Simulation summary

*NH2N → *NH2 + *N over Ir(100); r2SCAN+rVV10//rev-vdW-DF2 (remark: the same calculation in rev-vdW-DF2 missed its lab check); activation barrier from the adsorbed reactant 0.60 eV
surface reaction Ru(acac)3(ads) → Ru(acac)2(ads) + acac(ads) on Ru(0001) at an initial O coverage of 5.0 nm⁻², 1.59 nm² cell, acac: acetylacetonate; rev-vdW-DF2 (remark: this method missed its lab check on clean surfaces' barriers; the barrier may be far too high, as the path may not begin at the reactant's lowest pose; DFT didn't follow the whole path); activation barrier from the adsorbed reactant 1.03 eV
reaction Rh(cod)(Cp)* → Rh(cyclo[CCHCHCHCH])(cod)* + H* on Rh(211) precovered with 7.9 NH per nm², 1.78 nm² cell, cod: 1,5-cyclooctadiene; optB88-vdW//rev-vdW-DF2 (remark: the same calculation in rev-vdW-DF2 missed its lab check on clean surfaces' barriers); activation barrier from the adsorbed reactant 1.02 eV; energy of the transition state relative to the gas-phase reactant -0.22 eV
the reaction CH3OH* → CH3O* + H* on Mo(110) precovered with 2.9 (CH3)3CN per nm², 1.75 nm² cell; r2SCAN+rVV10//rev-vdW-DF2 (remark: the same calculation in rev-vdW-DF2 missed its lab check on clean surfaces' barriers); activation barrier from the adsorbed reactant 0.24 eV; reverse activation barrier from the separately adsorbed products 2.10 eV